DFT results

Task: estimate the LDA result for a neutral O vacancy (3-fold site) in MnPt3O6 (Cmmm) (30-atom cell) (remark: not the ground state; doubtful: the moment doesn't fit the electron count, so bands are partly filled on this k-mesh).
Answer: total spin magnetic moment of the cell 13.42 μ_B and highest spin magnetic moment among all atomic sites 4.354 μ_B

Task: estimate the r2SCAN+D3(BJ)-ATM result for a (100)-oriented surface of NbPd8 (I4/mmm) (4.1 Å film).
Answer: vacuum work function 4.6 eV